| compound | space group | functional | weak moment m_WFM per magnetic atom [Bohr magnetons] | canting angle [°] |
|---|---|---|---|---|
| LiFeO2 | I-42d | r²SCAN+U with spin-orbit coupling | 0.002 | 0.02 |
| zinc manganese oxide (ZnMnO₂) | I4̄2d | r²SCAN+U with spin-orbit coupling | 0.003 | 0.03 |